Computed values

Formula & Space group & Case & Theory & Formation energy [eV/atom] \\
\hline
LaCoInGaBi & Pmm2 & 2 + 2 superlattice & HSE & -0.33 \\